Q: What does DFT (PBE) give for In6PAs3Sb2 (No. 156) (+2.4% (0001) biaxial strain, out-of-plane dimension fixed)?
A: The DOS near EF (about ±0.4 eV) is 0.516 states/eV per atom, the strain energy per atom is 10.49 meV atom⁻¹ and the ⟨σ∥⟩ (tension positive) is 2.677 GPa.

Q: What does rev-vdW-DF2 give for In2AlB3N6 (P3m1)?
A: The DOS near EF (about ±0.4 eV) is 0.377 states/eV per atom.

Task: estimate the DFT (PBEsol) result for ZrTa2Nb3N6 (C2/m) (at 8 GPa).
Answer: DOS near EF (about ±0.4 eV) 0.394 states/eV per atom

Task: estimate the DFT (PBEsol) result for V3Al3As8 (No. 174).
Answer: DOS near EF (about ±0.4 eV) 0.464 states/eV per atom

Q: What does DFT (PBEsol) give for Al4Ru8Nb3Ti (No. 166) ((0001)-plane biaxial strain: -1.2%)?
A: The DOS near EF (about ±0.4 eV) is 0.276 states/eV per atom, the strain energy per atom is 5.809 meV atom⁻¹ and the ⟨σ∥⟩ (tension positive) is -5.235 GPa.

Task: estimate the DFT-LDA result for W2Nb2Se7Te (No. 8) ((100)-plane biaxial strain: +1.5%) (remark: doubtful).
Answer: DOS near EF (about ±0.4 eV) 0.459 states/eV per atom

Task: estimate the AM05 result for TiTa3O8 (No. 71) (at a pressure of 20 GPa).
Answer: DOS near EF (about ±0.4 eV) 0.434 states/eV per atom

Task: estimate the DFT-LDA result for NbTaC2 (No. 174) ((10-10)-plane biaxial strain: -3%).
Answer: DOS near EF (about ±0.4 eV) 0.578 states/eV per atom

Q: What does vdW-DF-C09 give for Ga2NP (No. 38) (remark: doubtful: it relaxed to a cell whose proportions differ from the given one's by over 8%)?
A: The DOS near EF (about ±0.4 eV) is 0.107 states/eV per atom.

Q: What does vdW-DF-cx give for Sn2Si4C5Ge (No. 6) (uniaxially strained by +2.4% along [100], zero transverse strain)?
A: The DOS near EF (about ±0.4 eV) is 0.101 states/eV per atom.

Q: What does DFT (PBEsol) give for Sn3Sb4 (No. 220) (at a pressure of 3 GPa)?
A: The DOS near EF (about ±0.4 eV) is 0.583 states/eV per atom and the enthalpy with the P63/m phase taken as zero is 8.160 meV atom⁻¹.

Task: estimate the PW91 result for CuInO (No. 111).
Answer: DOS near EF (about ±0.4 eV) 0.410 states/eV per atom

Q: What does DFT (PBEsol) give for RuCo3Si8 (C2/m) (at 3 GPa)?
A: The DOS near EF (about ±0.4 eV) is 0.395 states/eV per atom.

Task: estimate the DFT-LDA result for Al2NAs (No. 156) (at a pressure of 2 GPa).
Answer: DOS near EF (about ±0.4 eV) 0.242 states/eV per atom

Q: What does revTPSS give for orthorhombic platinum monosilicide?
A: The DOS near EF (about ±0.4 eV) is 0.248 states/eV per atom.

Q: What does DFT (PBE) give for Cu2NiSe3 (P-6m2) (at 6 GPa) (remark: doubtful)?
A: The DOS near EF (about ±0.4 eV) is 0.624 states/eV per atom and the DOS spin polarization near EF is -11.26 %.

Task: estimate the DFT (PBE) result for NiFeMn (No. 8) (under uniaxial strain of -1.5% in the [010] direction).
Answer: DOS near EF (about ±0.4 eV) 1.351 states/eV per atom, maximum atom-resolved spin moment 1.861 Bohr magnetons, strain energy per atom 2.745 meV atom⁻¹ and axial stress under uniaxial loading (tensile positive) -5.285 GPa

Q: What does GFN1-xTB (tight binding) give for MoNbS4 (No. 51) (at a pressure of 2 GPa)?
A: The DOS near EF (about ±0.4 eV) is 0.570 states/eV per atom.

Task: estimate the BLYP result for Fe4NiMgO8 (No. 160).
Answer: DOS near EF (about ±0.4 eV) 0.847 states/eV per atom, DOS spin polarization near EF -4.00 % and maximum atom-resolved spin moment 3.826 Bohr magnetons

Task: estimate the PBE+D3(BJ) result for ZrPt3SSe7 (P3m1).
Answer: DOS near EF (about ±0.4 eV) 0.206 states/eV per atom

Q: What does TPSS give for In9NiCoK (No. 187) (+2.4% (10-10) biaxial strain, out-of-plane dimension fixed) (remark: doubtful: the k-mesh, or the interpolation on it, may be too coarse)?
A: The DOS near EF (about ±0.4 eV) is 0.356 states/eV per atom.

Q: What does r2SCAN+rVV10 give for Ni2ZnO4 (No. 227)?
A: The DOS near EF (about ±0.4 eV) is 0.447 states/eV per atom, the DOS spin polarization near EF is 99.92 % and the maximum atom-resolved spin moment is 0.982 Bohr magnetons.

Q: What does PBE+D2 give for SbBP2 (No. 156)?
A: The DOS near EF (about ±0.4 eV) is 0.220 states/eV per atom.

Task: estimate the DFT (PBE) result for NiCu2O4 (No. 74) ((001)-plane biaxial strain: -0.5%).
Answer: DOS near EF (about ±0.4 eV) 0.678 states/eV per atom, strain energy per atom 0.194 meV atom⁻¹ and ⟨σ∥⟩ (tension positive) -0.752 GPa

Task: estimate the r2SCAN meta-GGA result for MoB2 (molybdenum diboride) (No. 194).
Answer: DOS near EF (about ±0.4 eV) 0.272 states/eV per atom

Q: What does DFT (PBE) give for BiIn7Au4 (No. 38) ((100)-plane biaxial strain: +1.6%)?
A: The DOS near EF (about ±0.4 eV) is 0.363 states/eV per atom and the ⟨σ∥⟩ (tension positive) is 1.207 GPa.

Q: What does DFT-LDA give for L10 PdFe (P4/mmm) (no spin)?
A: The DOS near EF (about ±0.4 eV) is 2.175 states/eV per atom.

Q: What does r2SCAN+rVV10+SOC give for Ti3Ta3Al2C4 (P3m1)?
A: The DOS near EF (about ±0.4 eV) is 0.329 states/eV per atom.

Q: What does DFT (PBEsol) give for VNbTaN3 (No. 156)?
A: The DOS near EF (about ±0.4 eV) is 0.307 states/eV per atom.

Task: estimate the GFN1-xTB (tight binding) result for Ti4S5Se3 (No. 156) (ordering with P3m1 symmetry, 10% of pairs unlike) (remark: doubtful: it relaxed to a cell whose proportions differ from the given one's by over 8%).
Answer: DOS near EF (about ±0.4 eV) 0.806 states/eV per atom and energy relative to the P3m1 ordering with 25% unlike pairs 2.272 meV atom⁻¹

Task: estimate the DFT (PBEsol) result for ZnCd2NiMg2 (No. 22) (under uniaxial strain of +1% in the [100] direction).
Answer: DOS near EF (about ±0.4 eV) 0.305 states/eV per atom, strain energy per atom 0.175 meV atom⁻¹ and axial stress under uniaxial loading (tensile positive) 0.610 GPa

Q: What does DFT (PBEsol) give for Co3Pt2Si10 (I4/mmm) (on the lattice of Co3Ni2Si10)?
A: The DOS near EF (about ±0.4 eV) is 0.208 states/eV per atom.